At the LDA level, Sr4Li3AgAs4 in Imm2 (remark: doubtful: it includes the strain energy of another functional's geometry) shows a formation enthalpy of -1.01 eV/atom.